{"formula": "HgCd7Te8", "sg": "F-43m", "xc": "r2SCAN+rVV10 shifted to the HSE06 gap", "α_dir(589 nm) [per μm]": 6.0, "ideal PCE at 0.5 μm absorber thickness (direct transitions only) [%]": 31.4}
{"formula": "LiDyRhSb", "sg": "F-43m", "xc": "r2SCAN shifted to the HSE06 gap", "α_dir(589 nm) [per μm]": 33, "ideal PCE at 0.5 μm absorber thickness (direct transitions only) [%]": 23.9}
{"formula": "double perovskite Cs2AgAsCl6", "sg": "Fm-3m", "xc": "r2SCAN+rVV10 shifted to the HSE06 gap", "α_dir(589 nm) [per μm]": 0.00, "ideal PCE at 0.5 μm absorber thickness (direct transitions only) [%]": 1.5}
{"formula": "Rb2AgIrCl6", "sg": "Fm-3m", "xc": "r2SCAN+rVV10 shifted to the HSE06 gap", "α_dir(589 nm) [per μm]": 0.00, "ideal PCE at 0.5 μm absorber thickness (direct transitions only) [%]": 2.9}
{"formula": "Ag3InTiS4", "sg": "P-43m", "xc": "r2SCAN+rVV10 shifted to the HSE06 gap", "α_dir(589 nm) [per μm]": 0.00, "ideal PCE at 0.5 μm absorber thickness (direct transitions only) [%]": 5.7}
{"formula": "Tl5FeCl8", "sg": "F-43m", "xc": "r2SCAN+U+rVV10 shifted to the HSE06 gap", "α_dir(589 nm) [per μm]": 0.00, "ideal PCE at 0.5 μm absorber thickness (direct transitions only) [%]": 13.8}
{"formula": "BiCu3Co4O12", "sg": "Im-3", "xc": "r2SCAN+U shifted to the HSE06 gap", "α_dir(589 nm) [per μm]": 0.45, "ideal PCE at 0.5 μm absorber thickness (direct transitions only) [%]": 17.0}
{"formula": "Cs2KZrCl6", "sg": "Fm-3m", "xc": "r2SCAN+rVV10 shifted to the HSE06 gap", "α_dir(589 nm) [per μm]": 0.00, "ideal PCE at 0.5 μm absorber thickness (direct transitions only) [%]": 6.3}